ScNbRuRh (F4̄3m, no. 216)
functional: r²SCAN
ħω_p: 4.03 eV
Fermi velocity v_F (rms): 3.62 ×10⁵ m/s
ρ·λ: 11.6 ×10⁻¹⁶ Ω m²

PrMn7O12 (C2/m)
functional: r²SCAN+U
ħω_p: 2.22 eV
Fermi velocity v_F (rms): 3.74 ×10⁵ m/s
ρ·λ: 40.7 ×10⁻¹⁶ Ω m²
ħω_p,min: 1.90 eV
ω_p,max: 2.44 eV
ρλ along the most favorable axis: 34.2 ×10⁻¹⁶ Ω m²

Zr5Sn4 (P63/mcm)
functional: r²SCAN
ħω_p: 2.70 eV
Fermi velocity v_F (rms): 3.53 ×10⁵ m/s
ρ·λ: 25.2 ×10⁻¹⁶ Ω m²
ħω_p,min: 2.31 eV
ω_p,max: 3.34 eV
ρλ along the most favorable axis: 17.8 ×10⁻¹⁶ Ω m²

Mn4InGaC2 (P-6m2)
functional: r²SCAN
ħω_p: 2.31 eV
Fermi velocity v_F (rms): 2.50 ×10⁵ m/s
ρ·λ: 28.7 ×10⁻¹⁶ Ω m²
ħω_p,min: 1.38 eV
ω_p,max: 2.65 eV
ρλ along the most favorable axis: 22.1 ×10⁻¹⁶ Ω m²

HfTa₃Cr₈ (P3m1, no. 156)
functional: r²SCAN
ħω_p: 2.92 eV
Fermi velocity v_F (rms): 2.66 ×10⁵ m/s
ρ·λ: 16.7 ×10⁻¹⁶ Ω m²
ħω_p,min: 2.83 eV
ω_p,max: 2.97 eV
ρλ along the most favorable axis: 15.1 ×10⁻¹⁶ Ω m²

Ca₆Ag₂Al (Immm, no. 71)
functional: r²SCAN
ħω_p: 2.40 eV
Fermi velocity v_F (rms): 3.15 ×10⁵ m/s
ρ·λ: 30.4 ×10⁻¹⁶ Ω m²
ħω_p,min: 1.68 eV
ω_p,max: 3.15 eV
ρλ along the most favorable axis: 19.7 ×10⁻¹⁶ Ω m²

Ta3Nb2Au2 (P-1)
functional: r²SCAN
ħω_p: 4.09 eV
Fermi velocity v_F (rms): 3.83 ×10⁵ m/s
ρ·λ: 12.3 ×10⁻¹⁶ Ω m²
ħω_p,min: 3.53 eV
ω_p,max: 4.88 eV
ρλ along the most favorable axis: 9.14 ×10⁻¹⁶ Ω m²

YScZnGa (F4̄3m, no. 216)
functional: r²SCAN
ħω_p: 3.51 eV
Fermi velocity v_F (rms): 3.81 ×10⁵ m/s
ρ·λ: 16.6 ×10⁻¹⁶ Ω m²

ordered Ta₀.₅Nb₂.₅Sn (P4̄m2, no. 115)
functional: r²SCAN
ħω_p: 3.30 eV
Fermi velocity v_F (rms): 2.55 ×10⁵ m/s
ρ·λ: 12.5 ×10⁻¹⁶ Ω m²
ħω_p,min: 3.29 eV
ω_p,max: 3.32 eV
ρλ along the most favorable axis: 11.9 ×10⁻¹⁶ Ω m²

La₈CuSi₂ (C2/m, no. 12)
functional: r²SCAN
ħω_p: 2.12 eV
Fermi velocity v_F (rms): 2.30 ×10⁵ m/s
ρ·λ: 27.3 ×10⁻¹⁶ Ω m²
ħω_p,min: 1.63 eV
ω_p,max: 2.53 eV
ρλ along the most favorable axis: 19.7 ×10⁻¹⁶ Ω m²

La₂IrCu (P2₁/m, no. 11)
functional: r²SCAN
ħω_p: 3.88 eV
Fermi velocity v_F (rms): 4.37 ×10⁵ m/s
ρ·λ: 15.5 ×10⁻¹⁶ Ω m²
ħω_p,min: 3.31 eV
ω_p,max: 4.43 eV
ρλ along the most favorable axis: 12.1 ×10⁻¹⁶ Ω m²

Au₄SnSb (F4̄3m, no. 216)
functional: r²SCAN
ħω_p: 4.98 eV
Fermi velocity v_F (rms): 8.23 ×10⁵ m/s
ρ·λ: 16.7 ×10⁻¹⁶ Ω m²

Ca₂Rh₃Ir₂B₄ (Fmmm, no. 69)
functional: r²SCAN
ħω_p: 3.52 eV
Fermi velocity v_F (rms): 4.17 ×10⁵ m/s
ρ·λ: 18.6 ×10⁻¹⁶ Ω m²
ħω_p,min: 3.17 eV
ω_p,max: 3.81 eV
ρλ along the most favorable axis: 16.8 ×10⁻¹⁶ Ω m²

Y₂Ir₃AuGa₄ (P4̄m2, no. 115)
functional: r²SCAN
ħω_p: 4.12 eV
Fermi velocity v_F (rms): 4.99 ×10⁵ m/s
ρ·λ: 15.2 ×10⁻¹⁶ Ω m²
ħω_p,min: 2.94 eV
ω_p,max: 4.60 eV
ρλ along the most favorable axis: 12.4 ×10⁻¹⁶ Ω m²

Ca₆CuAg₅ (Cmmm, no. 65)
functional: r²SCAN
ħω_p: 5.99 eV
Fermi velocity v_F (rms): 6.61 ×10⁵ m/s
ρ·λ: 10.1 ×10⁻¹⁶ Ω m²
ħω_p,min: 5.97 eV
ω_p,max: 6.01 eV
ρλ along the most favorable axis: 10.0 ×10⁻¹⁶ Ω m²

SrYRh₄ (F4̄3m, no. 216)
functional: r²SCAN
ħω_p: 4.49 eV
Fermi velocity v_F (rms): 4.62 ×10⁵ m/s
ρ·λ: 12.0 ×10⁻¹⁶ Ω m²